Computed values

Formula  Symmetry  System  Functional  Remark  Result
monoclinic zirconium(IV) oxide  -  complex formed by a F atom occupying an O lattice site and a Ti atom occupying a Zr lattice site, charge -1, spin 1, on the O site with 3 Zr at a mean 2.09 Å, about C1 symmetry, nucleus: O with 3 Zr at 2.12 to 2.18 Å and 1 Ti at 2.27 Å, 2.27 Å from the atom with the most spin  DD-PBE0 on HSE06 geometries  -  a_iso(¹⁷O) 1.01 MHz; electron–nuclear dipolar coupling constant T for ¹⁷O (A∥ = A_iso + 2T) 0.99 MHz; local spin population from Voronoi analysis 0.037 electrons
SiO₂-covered Si₃N₄  -  N atom (bonded to 3 Si at 1.73 to 1.85 Å; 2.6 Å from the defect's centre; 1.1 Å into the amorphous Si3N4 from the interface) at an O vacancy (charge 0; 0.4 Å into the amorphous SiO2 from the interface) in a stack  HSE06 ΔSCF  atoms' shifts narrowly missed their lab check; one small model of the interface  core-level shift (CLS) of N 1s from its mean binding energy inside the pristine (defect-free) amorphous Si₃N₄ 0.62 eV
GaF3(01-12) with one added GaF3 unit  -  reaction Ga* + 3 F* + HBr(g) → GaF2Br(g) + HF(g) at the added Ga atom (originally bonded to 6 F), 2.01 nm² cell  RPBE//r2SCAN+rVV10  r2SCAN+rVV10 missed its lab check on which materials etch  overall reaction energy per atom removed 0.39 eV
hafnium zirconate  No. 7  Co atom occupying a Hf lattice site, polar orthorhombic phase, Hf and Zr in alternate (001) planes, charge -3, spin 1, about C1 symmetry, nucleus: Co with 3 O at 2.02 to 2.09 Å, part of the defect and with the most spin  hybrid DFT (HSE06)  not checked against measurements  quadrupolar coupling constant C_Q of ⁵⁹Co 43.1 MHz; electric field gradient asymmetry parameter 0.89
threefold-coordinated Si with two O and one Si neighbours and an unpaired dangling bond, near the SiO₂/Si(111) interface  -  1.4 Å into the amorphous SiO2 from interface 1, total charge 0, reaction: Si-H + H′2 → Si-H′ + HH′  r2SCAN+rVV10  one path at one site in one model; the same calculation in HSE06 missed its lab check  barrier for the forward reaction 2.02 eV; energy of the transition state relative to the final state 2.02 eV; energy difference between final and initial states, E_f − E_i 0.00 eV
amorphous indium gallium zinc oxide with an atomic ratio of In:Ga:Zn = 1:2:1  -  H atom (neighbours Ga at 1.55 Å (which has 3 O); nearest O at 2.74 and 2.81 Å) at an O vacancy holding one H (charge +1; as H on metal; the missing O was bonded to 1 In and 2 Ga; nearest metals Ga at 1.8 Å, Ga at 2.2 Å, In at 3.3 Å, In at 3.4 Å and Ga at 3.5 Å)  HSE06 on r2SCAN geometries  such values missed their lab check, which had only other elements; a learned potential made the glass  NQCC C_Q for ²H 0.086 MHz; quadrupolar asymmetry parameter η_Q 0.04
bare (0001)-oriented α-Al₂O₃ substrate  -  ordered monolayer of the phosphonic acid C7H9O3P (R-PO(OH)2 → RPO3H* + H*, R = benzyl, H* on a surface anion), 3.41 molecules/nm², 2 per cell  r2SCAN+rVV10 on rev-vdW-DF2 geometries  not checked against measurements; protons moved, so the layer isn't quite the equation's product; includes a rearrangement of the surface  average reaction energy per adsorbate (uncoated surface and gas as reference, negative = favourable) -4.25 eV
(Ca, Sn)-codoped w-GaN with Ca on 4.17% and Sn on 4.17% of cation sites  -  zero external stress, random alloy modelled by one Ga₄₄Ca₂Sn₂N₄₈ SQS  r2SCAN+rVV10  not checked against measurements  c-axis longitudinal acoustic velocity with piezoelectric stiffening 7.82 km s⁻¹
solid Bi(C10H21O)3 (C10H21O has SMILES CC(C)C([O-])(C(C)C)C(C)C)  -  molecular solid, P21/c, 4 f.u. per primitive cell  rev-vdW-DF2  -  average bismuth–oxygen bond length 2.101 angstrom; nearest C–H distance between neighboring molecules 2.66 angstrom; closest intermolecular H···H contact 2.15 angstrom; closest intermolecular C···C contact 3.57 angstrom; nearest Bi–C distance between neighboring molecules 3.81 angstrom
aqueous HF + HCl etch step that breaks the Si-Ge bond of the SiGe model cluster Si(GeH₃)(OH)₂-GeH₃  -  3 extra explicit H2O, [preassociated etchant] = 1 M, associative mechanism  PBE0-D3(BJ)/SMD//B3LYP-D4  this method missed its lab check; the change with temperature is unreliable; ωB97M-V's barriers for Ge and SiGe are far above those from measured etch rates  log10 of the reaction rate per bond in 1/s from the Eyring equation at 80 °C with the preassociated etchant complex at 1 M -0.3
interstitial O in amorphous In-Ga oxide (In:Ga = 1:2)  -  at a site where it rests at charge 0 as a peroxide ion, with O bonded to Ga at 1.91 Å, Ga at 1.94 Å, and O bonded to Ga at 1.99 Å, Ga at 2.03 Å, Fermi level at the conduction band minimum, against ½O2  HISS  a learned potential made the glass; not checked against measurements, and a related check on crystals missed; a single hole may be bound too weakly; one site in one model; includes a lasting rearrangement of the glass  charged-state formation energy (q = -1) -0.05 eV
amorphous ternary oxide containing indium and zinc in a mole ratio of 1 to 1  -  Zn atom (bonded to 4 O; 3.26 Å from the defect) at an O vacancy with one H 4.1 Å away (charge -1; as H on metal; the missing O was bonded to 2 In and 2 Zn; the metals nearest to the vacant site are Zn at 1.6 Å, In at 1.8 Å, In at 2.5 Å, In at 3.1 Å and Zn at 3.3 Å)  DFT (r2SCAN)  not checked against measurements; a learned potential made the glass; metals trap two of the electrons, and in HSE06 such forms are almost never as stable as charge +1; without the cell's charged background, about 0.2 eV higher per unit of positive charge; with the core hole its sign may differ  initial-state Zn 1s core-level binding energy shift relative to the Zn average in the defect-free film -0.42 eV; defect-induced initial-state shift in the Zn 1s binding energy of the same atom -0.01 eV
α-quartz germanium(IV) oxide  -  Ti atom occupying a Ge lattice site, charge +1, spin 1/2, about C1 symmetry, nucleus: O with 1 Ge at 1.85 Å and 1 Ti at 1.99 Å, with the most spin  r2SCAN on HSE06 geometries  a lower, rearranged state exists; in a test radical the isotropic part was over 25% off the all-electron value  a_iso(¹⁷O) -86.6 MHz; electron–nuclear dipolar coupling constant T for ¹⁷O (A∥ = A_iso + 2T) -111 MHz
reaction Al(N(CH3)2)(acac)* → Al(N(CH3)2)* + acac* on Al-terminated Ni2Al3(10-11)  -  acac: acetylacetonate  r2SCAN+rVV10//rev-vdW-DF2  this method puts whole depositions too far uphill  ΔE_rxn (species adsorbed separately) 0.32 eV
amorphous SiO2 with 4.1 OH per nm²  -  band of the antisymmetric C-H stretch of CH3 bonded to N (the highest in wavenumber of 3 such; one mode per cell) at the reacting site before the step O-H* + (O)2Hf(NEtMe)2* → (O)3Hf(NEtMe)* + HNEtMe (earlier: Hf(NEtMe)4 binds at O-H and loses NEtMe as HNEtMe, then the grafted group loses NEtMe as HNEtMe to another O-H), 1.5 nm² cell  r2SCAN+rVV10  one small patch, and a learned potential made the glass  average bond length for the stretching mode 1.091 angstrom; longitudinal interatomic force constant (Cartesian IFC) of the bond 30.2 eV/Å²
amorphous ternary oxide containing indium and zinc in a mole ratio of 2 to 1  -  In atom (bonded to 5 O and 1 H; to 6 O without the defect; 2.26 Å from the defect) at an O vacancy holding two H (charge 0; as two H on metals; the missing O was bonded to 4 In; nearest metals In at 2.1 Å, In at 2.3 Å, In at 2.4 Å, In at 2.8 Å and Zn at 3.7 Å)  DFT (r2SCAN)  not checked against measurements; a learned potential made the glass; with the core hole its sign may differ  initial-state In 1s core-level binding energy shift relative to the In average in the defect-free film 0.26 eV; defect-induced initial-state shift in the In 1s binding energy of the same atom 0.23 eV